| compound | symmetry | system | functional | remark | site-projected net spin of p character (PAW sphere) [electrons] |
|---|---|---|---|---|---|
| disilicon dinitride oxide | Cmc2₁ | complex formed by antisite O on the N sublattice and antisite N on the O sublattice, charge +1, spin 1/2, about C1 symmetry, nucleus: N with 3 Si at 1.71 to 1.73 Å, 2.76 Å from the atom with the most spin | HSE | - | 0.024 |
| monoclinic hafnia | - | Se on the O site, charge +1, spin 1/2, on the O site with 3 Hf at a mean 2.08 Å, about C1 symmetry, nucleus: O with 3 Hf at 2.08 to 2.19 Å, 2.55 Å from the atom with the most spin | HSE | this charge is never the stable one | 0.039 |
| α-Al2O3 | R-3c | C on Al's site next to Zn on Al's site, charge +2, spin 1, about C1 symmetry, nucleus: O with 3 Al at 1.86 to 2.06 Å, 2.73 Å from the atom with the most spin | HSE | - | 0.623 |
| aluminum nitride | - | complex formed by a H interstitial defect and Li on the Al site, charge +1, spin 1, about Cs symmetry, nucleus: N with 4 Al at 1.87 to 1.90 Å, 2.91 Å from the atom with the most spin, mean of 2 alike | HSE | the ground state is unsure | 0.038 |
| α-quartz silicon dioxide | P3₂21 | complex formed by a Li interstitial defect and Sn on the Si site, charge 0, spin 1/2, about C1 symmetry, nucleus: O with 1 Si at 1.59 Å and 1 Sn at 1.96 Å, 1.96 Å from the atom with the most spin | HSE | - | 0.080 |
| ordered Hf₀.₅Zr₀.₅O₂ | Pc | Au on the Hf site, polar orthorhombic phase, Hf and Zr in alternate (001) planes, charge 0, spin 1/2, about C1 symmetry, nucleus: O with 2 Hf at 2.04 to 2.12 Å and 1 Zr at 2.16 Å, 2.52 Å from the atom with the most spin | HSE | - | 0.046 |
| monoclinic zirconium dioxide | - | complex formed by Ta on the Zr site and Si on the Zr site, charge 0, spin 1/2, about C1 symmetry, nucleus: O with 3 Zr at 2.07 to 2.17 Å, 2.8 Å from the atom with the most spin | HSE | this charge is never the stable one | 0.011 |
| monoclinic gallium(III) oxide | - | complex formed by F on the O site and Be on the Ga site, charge +1, spin 1/2, on the Ga site with 4 O at a mean 1.84 Å and the O site with 3 Ga at a mean 1.91 Å, about C1 symmetry, nucleus: Be with 3 O at 1.59 to 1.74 Å and 1 F at 1.71 Å, part of the defect, 1.74 Å from the atom with the most spin | HSE | - | -0.006 |
| cubic Y2O3 | Ia-3 | Al on Y's site next to interstitial O, charge +1, spin 1/2, on the Y site with 6 O at a mean 2.28 Å, about C1 symmetry, nucleus: O with 4 Y at 2.23 to 2.33 Å, 2.78 Å from the atom with the most spin | HSE | this charge is never the stable one | 0.035 |
| gallium(III) nitride | - | Pt interstitial defect, charge +1, spin 1/2, about C1 symmetry, nucleus: N with 3 Ga at 1.90 to 2.05 Å and 1 Pt at 1.97 Å, 1.97 Å from the atom with the most spin | HSE | - | 0.162 |
| α-quartz germania | - | complex formed by Y on the Ge site and F on the O site, charge -1, spin 1/2, about C1 symmetry, nucleus: O with 2 Ge at 1.73 to 1.78 Å, 1.78 Å from the atom with the most spin | HSE | this charge is never the stable one | 0.037 |
| magnesia | - | Hg on the Mg site, charge -1, spin 1/2, about Oh symmetry, nucleus: O with 5 Mg at 1.93 to 2.12 Å and 1 Hg at 2.36 Å, 2.36 Å from the atom with the most spin, mean of 6 alike | HSE | - | 0.059 |
| β-Si3N4 | P63/m | B on Si's site next to Ge on Si's site, charge 0, spin 1/2, about Cs symmetry, nucleus: N with 1 B at 1.58 Å and 2 Si at 1.73 Å, 2.59 Å from the atom with the most spin, mean of 2 alike | HSE | - | 0.020 |
| bixbyite indium(III) oxide | Ia3̄ | complex formed by Sn on the In site and N on the O site, charge +1, spin 1/2, on the In site with 6 O at a mean 2.18 Å, about C1 symmetry, nucleus: O with 4 In at 2.10 to 2.24 Å, 2.92 Å from the atom with the most spin | HSE | - | 0.031 |
| rutile SnO2 | P42/mnm | Ni on Sn's site, charge -2, spin 1, about D2h symmetry, nucleus: O with 3 Sn at 2.04 to 2.09 Å, 4.69 Å from the atom with the most spin, mean of 2 alike | HSE | - | 0.002 |
| zinc(II) oxide | - | complex formed by N on the O site and Ag on the Zn site, charge +3, spin 1/2, about Cs symmetry, nucleus: N with 1 O at 1.23 Å and 1 Ag at 2.04 Å, part of the defect and with the most spin | HSE | - | 0.557 |